Within DFT-HSE06, a (110) slab of Lu2ZrO5 [Cmcm] (7.6 Å film) is found to have an ionization potential of 6.6 eV. Within vdW-DF-cx, a sheet of Pb5S2I6 [C2/m] (2 layers) is found to have an ionization potential of 5.8 eV.